Simulation summary

Cu3Au-type PtNi₃, copper-on-platinum substitution, 1/8 substitution / DFT (r2SCAN) / unit-cell parameter a 3.612 Å / average distance from the dopant site to its 12 nearest neighbors 2.527 Å / change in average atomic volume -0.975 %
MgAlB₄ [#191], silver-on-magnesium substitution, 1/4 substitution / DFT (r2SCAN) / unit-cell parameter a 3.031 Å / c-axis length 6.812 Å / average distance from the dopant site to its 12 nearest neighbors 2.559 Å / change in average atomic volume 1.770 %
In₅PAs₂Sb₂ [#44] / DFT (r2SCAN) / unit-cell parameter a 4.417 Å / length of lattice vector b 22.06 Å / c-axis length 6.245 Å / density 5.449 g/cc / average nearest-neighbour interatomic distance 2.651 Å / separation of the closest pair of atoms 2.573 Å
Ti₄Ir₇Si₆ [#229], niobium-on-titanium substitution, 1/8 substitution / DFT (PBEsol) / unit-cell parameter a 7.859 Å / average distance from the dopant site to its 12 nearest neighbors 2.810 Å / change in average atomic volume 0.336 %
Ba₈Mg [#139] / DFT (r2SCAN) / unit-cell parameter a 14.55 Å / c-axis length 5.007 Å / density 3.520 g/cc / average nearest-neighbour interatomic distance 4.073 Å / separation of the closest pair of atoms 3.963 Å
ordered In₀.₄Al₀.₆P [#160] / DFT (PBEsol) / unit-cell parameter a 3.981 Å / c-axis length 48.85 Å / density 3.458 g/cc / average nearest-neighbour interatomic distance 2.408 Å / separation of the closest pair of atoms 2.354 Å
CaYPd₄Al₂ [#187] / DFT (r2SCAN) / unit-cell parameter a 4.332 Å / c-axis length 9.389 Å / density 6.623 g/cc / average nearest-neighbour interatomic distance 2.691 Å / separation of the closest pair of atoms 2.583 Å
YPt2Al3 [P-3m1], Sn substituting for Al, 1 in 27 / DFT (r2SCAN) / unit-cell parameter a 5.402 Å / c-axis length 4.187 Å / average distance from the dopant site to its 8 nearest neighbors 2.764 Å / change in average atomic volume 0.863 %
cubic inverse perovskite Ca₃GeO, lead-on-calcium substitution, 1/21 substitution / hybrid DFT (HSE06) / unit-cell parameter a 4.732 Å / average distance from the dopant site to its 2 nearest neighbors 2.549 Å / change in average atomic volume 0.952 %
Cd₂HgS₃ [#156], indium-on-cadmium substitution (site 2 of 2), 12.5% In-doped / DFT (r2SCAN) / unit-cell parameter a 4.196 Å / c-axis length 10.25 Å / average distance from the dopant site to its 4 nearest neighbors 2.526 Å / change in average atomic volume 1.380 %
Mg8SiSn3 [Pm-3m] / hybrid DFT (HSE06) / unit-cell parameter a 6.661 Å / density 3.251 g/cc / average nearest-neighbour interatomic distance 2.841 Å / separation of the closest pair of atoms 2.819 Å
In₇P₂As₂Sb₃ [#1], tellurium-on-antimony substitution (site 1 of 3), 1/6 substitution / DFT (PBEsol) / unit-cell parameter a 4.412 Å / length of lattice vector b 9.829 Å / c-axis length 10.78 Å / average distance from the dopant site to its 4 nearest neighbors 2.900 Å / change in average atomic volume 1.061 %
Mg₂PN₃ [#36], antimony-on-magnesium substitution, 6.25% Sb-doped / hybrid DFT (HSE06) / unit-cell parameter a 9.747 Å / length of lattice vector b 5.692 Å / c-axis length 4.775 Å / average distance from the dopant site to its 4 nearest neighbors 2.401 Å / change in average atomic volume 2.721 %
Ga3AlPAs3 [Pc], Sn substituting for Al, 1 in 4 / DFT (r2SCAN) / unit-cell parameter a 6.941 Å / length of lattice vector b 6.927 Å / c-axis length 6.926 Å / average distance from the dopant site to its 4 nearest neighbors 2.665 Å / change in average atomic volume 1.589 %
LaLuO₃ [#62], titanium-on-lutetium substitution, 1/8 substitution / hybrid DFT (HSE06) / unit-cell parameter a 5.976 Å / length of lattice vector b 8.332 Å / c-axis length 5.784 Å / average distance from the dopant site to its 6 nearest neighbors 2.102 Å / change in average atomic volume -1.851 %
ZrTaCo₄ [#216], aluminum-on-cobalt substitution, 1/16 substitution / DFT (r2SCAN) / unit-cell parameter a 6.865 Å / average distance from the dopant site to its 6 nearest neighbors 2.451 Å / change in average atomic volume 0.936 %